crystal, case, functional, remark, "solute binding energy relative to a substitutional site in bulk Cu, negative if bound [eV]"
magnesium solute at the Σ7 CSL symmetric tilt boundary (321)[-111] in fcc copper, "on the Cu site under the strongest compression, 1 solute/0.96 nm²", r2SCAN meta-GGA, this method missed its lab check, 0.20